DFT results

DFT (r2SCAN) predicts that an O atom (bonded to 1 Ga and 3 Zn at 1.85 to 2.43 Å) in amorphous InGaZnO4 with a low mass density of 5.24 g cm⁻³ (quenched structure 3, no defects) (remark: such values missed their lab check; a learned potential made the glass) has a quadrupole coupling C_Q of ¹⁷O of 4.13 MHz and a field-gradient asymmetry η of 0.30.
transition-state theory on RPBE//r2SCAN+rVV10 predicts that the reaction O-HfCl(OH)2* + H2O → O-Hf(OH)3* + HCl (co-reactant's ligand exchange; following O-H* + HfCl4 → O-HfCl3* + HCl and then O-HfCl3* + H2O → O-HfCl2(OH)* + HCl and then O-HfCl2(OH)* + H2O → O-HfCl(OH)2* + HCl; the grafted Hf is bonded to one O and one OH of the surface) on α-cristobalite SiO2(101) with 4.9 single silanols per nm² (1.63 nm² cell) (remark: r2SCAN+rVV10 missed its lab check on barriers; the products lie above the transition state; the saddle may be that of another motion) has a log10 of the rate constant of crossing the barrier in s⁻¹ (from the adsorbed state, 300 °C) of 8.5 and a log10 of the rate constant of crossing the barrier in s⁻¹ (from the adsorbed state, 400 °C) of 9.1.